Simulation summary

Q: What does RPBE at r2SCAN's lattice give for a H–Ta defect pair (H_i–Ta_Zr) in monoclinic zirconia (charge 0, C1 symmetry, local vibrational mode: the highest of 3, mainly a stretch of Ta-H)?
A: The harmonic wavenumber is 1791 cm-1.

Q: What does r2SCAN give for Sc-substituted polar orthorhombic Hf0.5Zr0.5O2 with Sc on 6.25% of cation sites and 1.56% of the O sites vacant to compensate it (one Hf15Zr15Sc2O63 quasi-random supercell as a single-domain (111) film, equibiaxial strain of +3%, Voigt axes set with 1 on the long axis and 3 on the polarization vector counted from the fluorite structure) (remark: not checked against measurements)?
A: The elastic constant C11 is 176 GPa, the elastic constant C22 is 342 GPa, the elastic constant C33 is 354 GPa, the elastic constant C23 is 89 GPa, the elastic constant C13 is 25 GPa and the elastic constant C12 is 43 GPa.

Task: estimate the PBEsol + Boltzmann transport with electron-phonon scattering result for potarite (PdHg) [P4/mmm] (remark: the same calculation in r2SCAN missed its lab check on Hall coefficients for a constant mean free path).
Answer: ordinary weak-field Hall coefficient at 295 K (negative if electron-like) (field along a) -0.416 ×10⁻¹⁰ m³/C, ordinary weak-field Hall coefficient at 295 K (negative if electron-like) (field along c) 0.698 ×10⁻¹⁰ m³/C and ordinary weak-field Hall coefficient at 295 K (negative if electron-like) (averaged over directions) -0.045 ×10⁻¹⁰ m³/C

Task: estimate the HSE06 on r2SCAN geometries result for an O atom (neighbours Zn at 2.00 Å (which has 4 O), Zn at 2.06 Å (5 O), In at 2.13 Å (5 O), In at 2.19 Å (6 O); H at 2.25 Å; 2.24 Å from the defect) at interstitial H (charge 0; as H on metal; nearest metals Zn at 1.8 Å, Zn at 1.8 Å, Zn at 1.9 Å, Zn at 2.8 Å and In at 3.2 Å) in a-InZnO (In:Zn = 1:2) (remark: a learned potential made the glass; this form is never the stable one in HSE06).
Answer: net s spin on the atom (in its PAW sphere) 0.005 electrons and net p spin on the atom (in its PAW sphere) 0.095 electrons

Q: What does one-shot HSE06 on r2SCAN+rVV10 orbitals and geometries give for a free-standing (0001) film of 8 cation layers cut from α (corundum, R-3c) Al2O3 (indexed on a 4.8 × 4.8 × 13.0 Å cell, with 2 HF taken up on each face per 20 Å² cell) (remark: not checked against measurements; sensitive to the arrangement of H; the k-mesh can miss a band edge)?
A: The electron affinity (from the bulk band edge, face with the higher vacuum level) is 0.03 eV and the electron affinity (from the bulk band edge, face with the lower vacuum level) is -1.46 eV.

Q: What does r2SCAN ΔSCF on r2SCAN+rVV10 geometries give for an N atom (bonded to 2 C and Sn; one of 2 alike) of intact adsorbed Sn(NMe2)4 on pristine Ru(0001) (surface coverage 0.99 nm⁻²) (remark: not checked against measurements; partly dissociated, with a bond stretched by over 18%; at best metastable, as a reacted form is lower)?
A: The core-level N 1s binding-energy shift (relative to N bonded to 2 C and Sn in gaseous Sn(NMe2)4, after adding the adsorbate-free surface's work function) is -1.07 eV, the initial-state part of the N 1s shift (relative to N bonded to 2 C and Sn in gaseous Sn(NMe2)4, after adding the adsorbate-free surface's work function) is 0.93 eV and the final-state (screening) part of the N 1s shift (relative to N bonded to 2 C and Sn in gaseous Sn(NMe2)4, after adding the adsorbate-free surface's work function) is -2.00 eV.

Task: estimate the r2SCAN+rVV10 on rev-vdW-DF2 geometries result for an ordered monolayer of the silanetriol C6H8O3Si (O-H* + R-Si(OH)3 → O-Si(OH)2R* + H2O, R = phenyl) on β-Si3N4(0001) surface bearing 6.0 OH and 6.0 NH per square nanometer (4 × 10¹⁴ molecules/cm², 2 per cell) (remark: this kind of calculation missed its lab check; such changes were mostly too negative; the silanes aren't cross-linked).
Answer: change in work function on coating (the step in the vacuum level, with no band bending) -2.54 eV

Task: estimate the r2SCAN result for an O atom (bonded to 2 In and 1 Ga at 1.86 to 2.14 Å) in a-InGaZnO4 cooled at a rate of 270 × 10¹² K/s (pristine structure from quench run 7) (remark: such values missed their lab check; a learned potential made the glass).
Answer: quadrupole coupling C_Q of ¹⁷O 5.17 MHz and field-gradient asymmetry η 0.28

Q: What does ωB97M-V//ωB97X-D3(BJ) give for ZnCl⁻ formation through loss of neutral NC4H8 in DEA to gaseous ZnCl(NC4H8) (ligand: pyrrolidino) (remark: not checked against measurements)?
A: The thermochemical threshold energy at 0 K is 0.63 eV.

Task: estimate the rev-vdW-DF2 result for CH2OH(ads) on CH2CHCH2-precovered Mo(110) with a CH2CHCH2 areal density of 2.7 × 10^14 cm⁻² (in-plane cell area 1.12 nm²).
Answer: shortest bond from adsorbate C to surface Mo 2.25 Å, shortest bond from adsorbate H to surface Mo 2.14 Å, shortest bond from adsorbate O to surface Mo 2.33 Å, longest C-H bond length within the adsorbate 1.13 Å, C-O bond length within the adsorbate 1.50 Å and O-H bond length within the adsorbate 0.98 Å

Task: estimate the r2SCAN ΔSCF on r2SCAN+rVV10 geometries result for an N atom (in a molecule with no bond to the surface; bonded to 2 H and C; accepting an H bond from O, donating an H bond to O) of intact adsorbed (3-aminopropyl)triethoxysilane on α-cristobalite SiO2(101) with 4.9 single silanols per nm² (coverage 0.61 per nm²) (remark: its lab check passed, but had no case like this).
Answer: core-level N 1s binding energy (from the vacuum level of the adsorbate-free surface, calibrated to one measured line) 405.01 eV

Q: What does rev-vdW-DF2 give for EtOH adsorbed on bare θ-TaN(0001), ending in Ta (coverage 1.12 per nm², reacted: split into C2H5O (on Ta) and H (on Ta), 1 O-H bond opened) (remark: the same calculation in r2SCAN+rVV10 missed its lab check; the surface is metastable, as it has a lower form; other products may be lower)?
A: The reactive adsorption energy from the gas (negative if exothermic) is -3.57 eV.

Task: estimate the CCSD(T)//PBE0-D3(BJ) result for the gas-phase reaction Ni(Me-amd)2 + H2O → Ni(OH)(Me-amd) + HMe-amd (Me-amd: N,N'-dimethylacetamidinato) (remark: not checked against measurements).
Answer: reaction enthalpy at 298 K 100.8 kJ/mol

Task: estimate the RPBE//r2SCAN+rVV10 result for the reaction HfCl3* + F* + HCl(g) → HfCl4* + HF(g) at a top Hf atom (originally bonded to already come out onto the surface, 6.3 Å from its site, and has 6 F) on fluorinated m-HfO2(-111), F areal density 18.3 × 10¹⁴ cm⁻² (surface: rebuilt, cell area: 1.31 nm²) (remark: not checked against measurements; a state may be metastable; includes a rearrangement of the surface; the surface has many rebuilt forms, and lower ones may exist; the surface is metastable, as it has a lower form).
Answer: reaction energy of the ligand's uptake 1.39 eV

Q: What does r2SCAN+rVV10 give for layered hexagonal phase of AlN containing magnesium at 4.17% and tin at 4.17% of the cation sites, constrained to stay flat (no applied stress, one SQS realization with cell contents Al44Mg2Sn2N48)?
A: The volume per cation site is 19.92 Å³ and the c/a ratio is 1.263.

Q: What does scalar-relativistic r2SCAN give for the isolated neutral Se–Pb diatomic system (collision treated classically, repulsive wall only, lowest state found, as a function of relative translational energy) (remark: not checked against measurements)?
A: The momentum-transfer cross section (at 100 eV) is 5.15 Å², the momentum-transfer cross section (at 300 eV) is 3.34 Å², the momentum-transfer cross section (at 1000 eV) is 1.92 Å² and the momentum-transfer cross section (at 3000 eV) is 1.05 Å².

Task: estimate the r2SCAN+rVV10 result for tetragonal P42/nmc Hf0.5Zr0.5O2 with Al substituting 6.25% of the cation sites and charge-compensating vacancies on 1.56% of the O sites (lattice-matched to the polar phase's (111) plane under +1% biaxial strain, own minimum-energy orientation, cation disorder from a single Hf15Zr15Al2O63 SQS) (remark: this method missed its lab check; the tetragonal cell is distorted, and is tetragonal only on average).
Answer: energy relative to the polar Pca21 film 15.3 meV per formula unit

Q: What does HSE06-D3(BJ)//r2SCAN+rVV10 give for the reaction Sc(CH3)2* + F* → Sc vacancy + ScF(CH3)2(g) at a top Sc atom (originally bonded to 5 F) on ScF3(100) at its fivefold site (1.62 nm² cell) (remark: not checked against measurements; the vacancy's form may be peculiar to r2SCAN+rVV10)?
A: The desorption energy of the etch product is 4.89 eV.

Q: What does r2SCAN ΔSCF on r2SCAN+rVV10 geometries give for an O atom (in C5HF6O2, which has no bond to the surface; bonded to C; accepting an H bond from N; one of 2 alike) of reacted hexafluoroacetylacetone (enol) (split into C5HF6O2 (with no bond to the surface) and H (on N)) on AlN(0001) slab with a mixed top termination of 75% Al–NH2 and 25% Al–NH3 (surface coverage 1.00 nm⁻²) (remark: not checked against measurements; the slab has an unscreened polarization field; other products may be lower)?
A: The core-level O 1s binding-energy shift (relative to O bonded to C in gaseous Hhfac) is -3.96 eV, the initial-state part of the O 1s shift (relative to O bonded to C in gaseous Hhfac) is -2.80 eV and the final-state (screening) part of the O 1s shift (relative to O bonded to C in gaseous Hhfac) is -1.16 eV.

Q: What does r2SCAN give for a Zn atom (bonded to 3 O; 3.10 Å from the defect) at an O vacancy (charge 0; the missing O was bonded to 1 In and 2 Ga; nearest metals Ga at 1.5 Å, Ga at 1.6 Å, In at 2.3 Å, Zn at 3.1 Å and Ga at 3.4 Å) in amorphous In-Ga-Zn oxide (In:Ga:Zn = 1:1:2) (remark: not checked against measurements; a learned potential made the glass; with the core hole its sign may differ)?
A: The initial-state Zn 1s binding-energy shift (relative to its element's mean in the defect-free film) is 0.87 eV and the initial-state Zn 1s binding-energy shift (relative to the same atom without the defect) is 0.25 eV.

Task: estimate the HSE06 on r2SCAN+rVV10 geometries result for monolayer H-MoTe2 on a polar monolayer of α-In2Se3-type Ga2S3 (1×1 on 1×1 cells, the polar layer strained to fit, the polar layer's dipole away from H-MoTe2, which lies on its sixfold side) (remark: not checked against measurements).
Answer: valence band maximum relative to the vacuum above (at K) -5.218 eV, share of the valence band maximum on layer 1 from the bottom 0.00 %, share of the valence band maximum on layer 2 from the bottom 100 %, conduction band minimum relative to the vacuum above (at M) -4.614 eV, share of the conduction band minimum on layer 1 from the bottom 96 % and share of the conduction band minimum on layer 2 from the bottom 4 %

Q: What does r2SCAN give for Ca-substituted polar orthorhombic HfO2 with Ca on 6.25% of cation sites and 3.12% of the O sites vacant to compensate it ((111) film, biaxial strain ε = +2%, one quasi-random cation arrangement in a Hf30Ca2O62 cell) (remark: not checked against measurements)?
A: The theoretical band gap (counting any defect levels) is 4.14 eV.

Q: What does rev-vdW-DF2 give for an adlayer of Cp on Al-terminated θ-CuAl2(001) (in-plane cell area 1.46 nm²) (remark: not checked against measurements)?
A: The mean formation energy per adsorbate (0.7 per nm², against CH4(g) and H2(g)) is 4.99 eV, the mean formation energy per adsorbate (1.4 per nm², against CH4(g) and H2(g)) is 5.02 eV, the mean formation energy per adsorbate (2.1 per nm², against CH4(g) and H2(g)) is 5.02 eV, the mean formation energy per adsorbate (2.7 per nm², against CH4(g) and H2(g)) is 5.00 eV, the mean formation energy per adsorbate (3.4 per nm², against CH4(g) and H2(g)) is 5.29 eV and the mean formation energy per adsorbate (4.1 per nm², against CH4(g) and H2(g)) is 5.45 eV.

Task: estimate the transition-state theory on HSE06-D3(BJ)//r2SCAN+rVV10 result for the reaction GeH4(g) → GeH3* + H* (dissociative adsorption) at the two atoms of one dimer (bare Si and bare Si) on clean silicon (001) 2×1 surface under an equibiaxial in-plane strain of −1.5% (A = 2.29 nm² per surface cell) (remark: r2SCAN+rVV10 missed its lab check on barriers).
Answer: log10 of the rate of crossing the barrier in s⁻¹ (from the gas at 1 Torr, per free site, 400 °C) 3.7, log10 of the rate of crossing the barrier in s⁻¹ (from the gas at 1 Torr, per free site, 600 °C) 3.6, log10 of the rate of crossing the barrier in s⁻¹ (from the gas at 1 Torr, per free site, 800 °C) 3.5, log10 of the rate of crossing the barrier in s⁻¹ (from the gas at 1 Torr, per free site, 1000 °C) 3.5, log10 of the rate constant of crossing the barrier in s⁻¹ (from the adsorbed state, 400 °C) 9.4 and log10 of the rate constant of crossing the barrier in s⁻¹ (from the adsorbed state, 600 °C) 10.0